{"compound": "orthorhombic GaAuPd4", "space_group": "Cmmm, No. 65", "method": "DFT-r2SCAN", "calculated Eg (with SOC) [eV]": 0.00}
{"compound": "triclinic IrNi4Co", "space_group": "P-1, No. 2", "method": "DFT-r2SCAN", "calculated Eg (with SOC) [eV]": 0.00}